DFT results

| formula | symmetry | system | functional | remark | result |
|---|---|---|---|---|---|
| Al6N5P | P3m1, #156 | -2% (0001) biaxial strain | r2SCAN | - | atomic volume 11.4 Å3/atom |
| LiCrRu2 | Fm-3m, #225 | +0.5% (001) biaxial strain | PBE | - | atomic volume 12.4 Å3/atom |
| tetragonal PbTiO3 | P4mm, #99 | P = 4 GPa | PBE | doubtful | m_e* 0.81 mₑ |
| CuMn2BiTe4 | Cm, #8 | +4.5% (010) biaxial strain | PBE | - | maximum local spin moment 4.162 μB; ΔE vs. the undeformed cell 21.36 meV/atom; mean in-plane normal stress in the tension-positive convention 2.310 GPa |